Task: estimate the hybrid DFT (HSE06) result for an O vacancy close to the o-HfO2(100)/a-Al2O3 heterointerface (depth 2.1 Å in o-HfO2 (from interface 2), 3-fold Hf-coordinated site) (remark: one site in one model; a metastable level; this method missed its lab check; includes rebonding).
Answer: unrelaxed -1 → -2 transition level above the valence band of orthorhombic HfO2 6.11 eV, ionic relaxation energy in charge state -2 after a vertical transition from charge state -1 0.98 eV, unrelaxed -2 → -1 transition level above the valence band of orthorhombic HfO2 4.21 eV, ionic relaxation energy in charge state -1 after a vertical transition from charge state -2 0.92 eV and mass-weighted distortion ΔQ (-1/-2) 6.4 amu^½ Å